CaBaPI [R3m]; PBEsol; CBM effective mass: 0.46 mₑ
intermetallic TaNb2W3 [P4/mmm]; optB88-vdW; calculated band-gap energy: 0.00 eV